monoclinic hafnium dioxide, Os at the Hf position, charge -3, spin 1/2, about C1 symmetry, nucleus: O with 1 Os at 2.01 Å and 3 Hf at 2.07 to 2.22 Å, 2.01 Å from the atom with the most spin / PBEsol on HSE06 geometries (remark: this charge is never the stable one; the sign means little, as η is near 1) / ¹⁷O NQCC 1.80 MHz